DFT results

am-InGaZnO4, Ga atom (neighbours O at 1.83, 1.84 and 1.92 Å; H at 1.62 Å; nearest metal In at 3.08 Å; 1.62 Å from the defect) at an O vacancy holding one H (charge +1; as H on metal; the missing O was bonded to 2 In and 1 Ga; nearest metals Ga at 1.8 Å, In at 2.2 Å, In at 3.0 Å, Ga at 3.7 Å and Ga at 3.7 Å) by HSE06 on r2SCAN geometries (remark: such values missed their lab check; a learned potential made the glass; the sign means little, as η is near 1) → ⁷¹Ga NMR quadrupolar coupling parameter C_Q -17.7 MHz, EFG tensor asymmetry 0.90
corundum-type gallia, H substitutional on O, charge state +1, free-carrier scattering neglected, defect concentration 1 × 10²⁰ cm⁻³ by HSE06 (partly with r2SCAN force constants) + T-matrix and Boltzmann transport (remark: the same calculation in r2SCAN missed its lab check on dopants that give free carriers; the defect's scattering is probably a little low) → lattice thermal conductivity perpendicular to the c axis at room temperature 13.3 W/m·K, lattice contribution to the thermal conductivity in the c direction at room temperature 14.6 W/m·K
C54 TiSi2 (Fddd), with a the shortest axis and c the longest by r2SCAN (remark: not checked against measurements) → PDOS_Ti-p(EF)/ΣPDOS(EF) 1 %, Ti d-state weight in the summed PDOS at EF 70 %, Si s contribution to the projected density of states at the Fermi level 3 %, PDOS_Si-p(EF)/ΣPDOS(EF) 23 %, Si d-state weight in the summed PDOS at EF 3 %
gas-phase dissociative ionization e⁻ + PhSH → C6H5S (SMILES [S]c1ccccc1) + H⁺ + 2 e⁻, parent molecule: benzenethiol by B2GP-PLYP-D3(BJ)//ωB97X-D3(BJ) (remark: not checked against measurements) → thermochemical reaction threshold ΔE(0 K) 16.94 eV
an O vacancy near the interface of monoclinic HfO2(001) on amorphous SiO2, 4.6 Å into the amorphous SiO2 from interface 2, at a site bonded to 2 Si by r2SCAN (remark: one site in one model; not converged with the cell's size; the same calculation in HSE06 missed its lab check) → Fermi level above the monoclinic HfO2 VBM at which charge states +2 and 0 have equal formation energy 0.89 eV
Rh(211) (stepped surface) with F on one top-plane Rh site, F does not stay on-site when relaxed by r2SCAN+rVV10 on rescaled rev-vdW-DF2 geometries (remark: the same calculation in rev-vdW-DF2 missed its lab check on pure metals; the slab may have a lower magnetic state) → substitution energy of F for Rh (F referenced to gas-phase HF minus ½ H2, Rh to solid Rh) -0.20 eV, segregation energy ΔE_seg referenced to a like site 4.5 Å beneath the surface (negative values favour this site) -3.74 eV
NF3 on a Si(100)-(2×1) slab whose dimer atoms each carry one H, coverage 0.85 per nm², reacted: split into NF (on Si) and 2 × F (on Si), 2 F-N bonds opened by r2SCAN+rVV10 (remark: not checked against measurements; other products may be lower) → reactive adsorption energy from the gas (negative if exothermic) -7.10 eV
Ru(0001) slab with H adatoms in threefold fcc sites at full monolayer coverage, N atom (in C7H20NSi, which has no bond to the surface; bonded to H, 2 C and Si) of reacted SiMe3(NEt2) (turned into C7H20NSi (with H from the slab, with no bond to the surface)), θ = 0.99 nm⁻² by r2SCAN ΔSCF on r2SCAN+rVV10 geometries (remark: not checked against measurements; other products may be lower; the hole is probably overscreened in this small cell; a charge-transfer final state, so the main line may lie higher) → core-level N 1s binding-energy shift (relative to N bonded to 2 C and Si in gaseous SiMe3(NEt2), after adding the adsorbate-free surface's work function) 3.38 eV, final-state (screening) part of the N 1s shift (relative to N bonded to 2 C and Si in gaseous SiMe3(NEt2), after adding the adsorbate-free surface's work function) -1.78 eV